Computed values

According to DFT-LDA, hexagonal Pd2PtZn3Zr3(10-10) in P-62m (12.3 Å slab) has a density of states within about 0.2 eV of the Fermi level of 0.804 states/eV per atom. According to r²SCAN+D3(BJ)-ATM, a Bi-for-Pt substitution (Bi_Pt) (site 1 of 2) in trigonal Pt4Se10Ti in P-3m1 (1 in every 12 substituted) has a density of states within about 0.4 eV of the Fermi level of 0.240 states/eV per atom. According to SCAN+rVV10, rhombohedral As9In8Lu in R3m (far configuration) (remark: doubtful: it includes the strain energy of another functional's geometry) has an interaction energy of the pair (negative for attraction) of -0.037 eV. At the r2SCAN meta-GGA level, a Ga-for-Ge substitution (Ga_Ge) in tetragonal Ge2Ru2Sc in I4/mmm (25% Ga-doped) shows a lattice constant a of 4.217 Å, a lattice constant c of 9.522 Å, a mean distance from the doped site to its 5 nearest neighbours of 2.432 Å and a change in volume per atom of 0.610 %. At the MACE-MPA-0 (machine-learned potential) level, Ag2Cu5 in I4/mmm shows a bulk modulus of 110 GPa. According to HSE06 hybrid DFT, monoclinic BrCl3Mo in C2/m (remark: doubtful) has a mean electron mass of 2.94 m_e. According to DFT (PBEsol), tetragonal MgNi2Ta in P4/mmm has a computed band gap of 0.0 eV. At the r2SCAN meta-GGA level, orthorhombic AuNi2Zn(100) in Pmmn (4.2 Å slab) shows a density of states within about 0.2 eV of the Fermi level of 1.275 states/eV per atom. At the SCAN+rVV10 level, monoclinic HfSeTe3Zr in Cm shows a density of states within about 0.2 eV of the Fermi level of 0.145 states/eV per atom. According to r²SCAN+SOC, a Sn-for-Mg substitution (Sn_Mg) in monoclinic La2MgY in C2/m (1 in every 8 substituted) (remark: doubtful: it includes the strain energy of another functional's geometry) has a substitution energy of -1.6 eV. At the HSE06 hybrid DFT level, tetragonal At2Cs2ORb2(100) in I4/mmm (8.5 Å slab) shows a computed band gap of 1.5 eV. According to HSE06 hybrid DFT, a neutral Mg interstitial in MgCr5S8 in I-4m2 (28-atom cell) has a density of states within about 0.4 eV of the Fermi level of 0.049 states/eV per atom, a spin polarisation near the Fermi level of 99.21 %, a net spin moment of the cell of 34 μB and a largest spin moment on one atom of 3.624 μB. At the rVV10 level, a two-dimensional structure of orthorhombic BrOSc in Pmmn (thickness 1 layer) shows a cleavage energy of 0.3 J/m2. According to BLYP, tetragonal In2Mg3Zn in P4/mmm has a density of states within about 0.4 eV of the Fermi level of 0.385 states/eV per atom. When Al2BaS4 (cubic, Pa-3) is measured, the band gap is 4.1 eV. At the HSE06 hybrid DFT level, tetragonal Al2BaS4 in P4/nbm shows a computed band gap of 4.9 eV. According to HSE06 hybrid DFT, monoclinic Hg2Mg3SSe5Zn in Cm has an energy of formation of -0.9 eV/atom.